Relaxed structures from a DFT study of the reaction N-SiH(NMe2)2* + NH3 + NH3 → N-SiH(NH2)(NMe2)* + HNMe2 + NH3 (co-reactant's ligand exchange; following N-H* + SiH(NMe2)3 → N-SiH(NMe2)2* + HNMe2; the grafted Si is bonded to one NH of the surface) on β-Si3N4(0001) with 6.0 NH2 and 6.0 NH per nm²

They can include metastable forms, forms that only their symmetry keeps from distorting, and reference structures, such as a clean host or a free molecule. Many lattices were held, and may come from another functional. Learned potentials proposed many of the starting structures, and made any amorphous part.

A slab (2 C, 53 H, 71 N and 46 Si atoms), relaxed in r2SCAN+rVV10 with the first 60 atoms held:
172
Lattice="13.1581 0 0 -6.5791 11.3953 0 0 0 27.5" pbc="T T F"
H 10.907 0.976 6
H 6.859 1.361 6
H 1.971 1.461 6
H 4.328 4.775 6
H 0.28 5.159 6
H 8.55 5.26 6
H -2.251 8.573 6
H 6.859 8.958 6
H 1.971 9.058 6
H 4.546 1.866 6.36
H -0.657 2.727 6.36
H 9.268 3.005 6.359
H -2.033 5.664 6.36
H 5.922 6.525 6.36
H 2.69 6.803 6.359
H 4.546 9.463 6.36
H -0.657 10.323 6.36
H -3.89 10.602 6.359
N 8.772 0 7.197
Si 10.487 0.212 7.197
Si 7.731 1.378 7.197
Si 1.52 2.207 7.197
N -0.203 2.392 7.197
N 4.609 2.426 7.197
N 8.752 2.779 7.197
N 2.193 3.798 7.197
Si 3.908 4.011 7.197
Si 1.152 5.177 7.197
Si 8.099 6.006 7.197
N -1.97 6.225 7.197
N 6.376 6.19 7.197
N 2.173 6.577 7.197
N -4.386 7.597 7.197
Si -2.672 7.809 7.197
Si 7.731 8.975 7.197
Si 1.52 9.804 7.197
N -0.203 9.989 7.197
N 4.609 10.023 7.197
N -4.406 10.375 7.197
N 4.386 0 8.649
N 10.985 1.02 8.649
N 1.97 1.372 8.649
N 6.782 1.406 8.649
Si 5.059 1.591 8.649
Si -1.152 2.42 8.649
Si 9.251 3.586 8.649
N -2.193 3.798 8.649
N 4.406 4.818 8.649
N 0.203 5.205 8.649
N 8.549 5.171 8.649
Si -1.52 5.39 8.649
Si 5.427 6.218 8.649
Si 2.672 7.384 8.649
N 4.386 7.597 8.649
N -2.173 8.617 8.649
N 1.97 8.969 8.649
N 6.782 9.003 8.649
Si 5.059 9.188 8.649
Si -1.152 10.017 8.649
Si -3.908 11.183 8.649
Si 10.494 0.2 10.104
Si 7.738 1.387 10.102
Si 1.504 2.207 10.103
N -0.221 2.391 10.096
N 4.619 2.413 10.095
N 8.759 2.791 10.093
N 2.193 3.797 10.132
Si 3.915 3.997 10.102
Si 1.16 5.188 10.1
Si 8.086 6.009 10.1
N -1.963 6.211 10.094
N 6.361 6.19 10.094
N 2.182 6.59 10.094
N -4.385 7.598 10.13
Si -2.664 7.798 10.102
Si 7.739 8.988 10.101
Si 1.506 9.803 10.104
N -0.218 9.989 10.092
N 4.619 10.01 10.095
N -4.4 10.39 10.094
N 2.194 11.394 10.133
Si 9.243 3.604 11.549
N 4.385 0.002 11.642
N 10.989 1 11.561
N 1.947 1.373 11.557
N 6.799 1.417 11.557
Si 5.08 1.586 11.557
Si -1.166 2.406 11.558
N 4.413 4.8 11.556
N 0.215 5.216 11.552
N 8.534 5.179 11.553
Si -1.505 5.385 11.554
Si 5.417 6.206 11.555
Si 2.668 7.403 11.554
N 4.387 7.596 11.649
N -2.167 8.601 11.555
N 1.95 8.973 11.559
N 6.797 9.013 11.556
Si 5.077 9.183 11.555
Si -1.163 10.008 11.551
Si -3.911 11.199 11.555
N 10.962 3.798 11.651
N -0.158 2.433 12.942
N 4.567 2.45 12.939
N 8.735 2.73 12.927
N 6.424 6.221 12.936
N -2.016 6.251 12.935
N 2.186 6.508 12.931
N -0.156 10.028 12.925
N 4.57 10.054 12.933
N -4.399 10.32 12.937
Si 10.476 0.224 13.031
Si 7.718 1.357 13.028
Si 1.538 2.205 13.02
Si 3.9 4.02 13.016
Si 1.146 5.153 13.011
Si 8.119 6.01 13.016
Si -2.674 7.827 13.022
Si 7.729 8.96 13.017
Si 1.534 9.805 13.03
N 2.195 3.794 13.18
N -4.38 7.597 13.184
N 2.195 11.394 13.195
H 4.154 1.816 13.624
H -0.468 3.156 13.595
H -2.418 5.617 13.626
H 2.963 6.433 13.591
H 6.085 6.9 13.62
H -3.64 10.276 13.619
H -0.512 10.679 13.625
H 9.437 2.805 13.655
H 4.236 9.428 13.663
H 1.706 7.945 14.334
N 6.741 1.3 14.438
N 2.099 1.374 14.426
N 4.338 4.929 14.422
N 0.139 5.088 14.416
N 8.662 5.17 14.431
N -2.224 8.721 14.428
N 1.972 8.923 14.434
N 6.73 8.901 14.431
N 10.985 0.984 14.491
H 11.875 1.465 14.494
H 5.32 5.14 14.545
H 1.784 0.422 14.556
H 6.061 2.022 14.622
H 8.252 4.261 14.603
H -0.506 5.855 14.551
H -1.24 8.912 14.568
H 6.102 9.683 14.57
H 10.307 1.426 15.095
H 7.148 0.903 15.273
H 2.021 1.907 15.283
H 3.925 4.591 15.281
H 0.645 4.89 15.269
H 8.632 5.737 15.269
H -2.654 8.402 15.287
H 7.253 8.708 15.277
H 2.481 6.629 15.885
H 4.286 10.718 15.886
Si 2.277 9.463 16.036
H 4.589 9.167 16.402
N 3.902 9.91 16.375
H 1.468 10.667 16.358
C 2.281 6.853 16.936
N 1.772 8.198 17.097
H 1.55 6.117 17.306
H 3.219 6.684 17.497
C 1.538 8.525 18.491
H 1.152 9.543 18.581
H 0.794 7.843 18.924
H 2.453 8.454 19.103
